First-principles data

ωB97X-D3(BJ) gives gaseous Bi(OtBu) (name: (tert-butoxo)bismuth) a Hirshfeld charge q(Bi) of 0.23 e, a sum of Hirshfeld atomic charges over the tert-butoxido ligand of -0.23 e, a Hirshfeld atomic spin population of bismuth of 1.81 and a Hirshfeld-integrated spin density ρs on the tert-butoxide group of 0.19.